Simulation summary

crystal & symmetry & method & remark & magnetization M [μB per atom] \\
\hline
Ba2BN2Cl & R-3m, rhombohedral & r²SCAN+rVV10 & - & 0.00 \\
nickel diphosphide & R-3, rhombohedral & DFT-r2SCAN & - & 0.00 \\
Li5B2H2 & P-6m2, hexagonal & DFT-r2SCAN & - & 0.00 \\
Li3HgBi2 & P4/mmm, tetragonal & r²SCAN+rVV10 & - & 0.00 \\
Ni2MnGeO6 & R3 & r²SCAN+U & - & 0.10 \\
CoNi2Ga2Ge & Cmmm, orthorhombic & DFT-r2SCAN & - & 0.00 \\
mercury(I) sulfate & C2, monoclinic & r²SCAN+rVV10 & - & 0.00 \\
Zr6TcBi2 & P-62m, hexagonal & DFT-r2SCAN & the magnetic order is undecided & 0.07 \\
AsSeI & Pna21, orthorhombic & r²SCAN+rVV10 & - & 0.00 \\
Li2AuP & C2/c & r²SCAN+rVV10 & - & 0.00 \\
NbSbS2 & P63/mmc, hexagonal & vdW-DF-cx & - & 0.00 \\
Pt3V2S8 & Pbam & DFT-r2SCAN & - & 0.00 \\
NiPtCuGa & Pmmm & DFT-r2SCAN & - & 0.00 \\
YPd2Cd & Fm-3m & DFT-PBEsol & - & 0.00 \\
Ag2CdGeS4 & Pmn21 & DFT-r2SCAN & - & 0.00 \\
copper(I) chloride & Fm-3m, cubic & B3LYP & - & 0.00 \\
RbAgF3 & I4/mcm, tetragonal & DFT-r2SCAN & - & 0.00 \\
CsRbAu & Cmcm, orthorhombic & DFT-r2SCAN & - & 0.00 \\
KPHF5 & P4/nmm, tetragonal & DFT-r2SCAN & - & 0.00 \\
lead hafnate & Amm2, orthorhombic & DFT (LDA) & - & 0.00 \\
ScRhAl5 & P4/mmm & DFT-PBEsol & - & 0.00 \\
indium vanadate & I41/amd, tetragonal & DFT-PBEsol & - & 0.00 \\
Pt2PdSi & Cmcm, orthorhombic & DFT-r2SCAN & - & 0.00 \\
ThPd4Ge12 & Im-3, cubic & DFT-r2SCAN & - & 0.00 \\
Na3Au & Fm-3m & DFT-r2SCAN & - & 0.00 \\
NaLi2(BF4)3 & Cmcm, orthorhombic & DFT-r2SCAN & - & 0.00 \\
TaPdPt2 & Pmmn, orthorhombic & DFT-r2SCAN & - & 0.00 \\
Na2BaMgBi2 & Pmc21, orthorhombic & r²SCAN+rVV10 & - & 0.00 \\
BaNbSbO6 & Pc, monoclinic & DFT-r2SCAN & - & 0.00 \\
trisodium phosphate & P-43n, cubic & DFT-r2SCAN & - & 0.00 \\
Na2SnSe3 & P21/c, monoclinic & r²SCAN+rVV10 & - & 0.00 \\
CuAu-ordered InGaP2 & P-4m2 & r²SCAN+rVV10 & - & 0.00 \\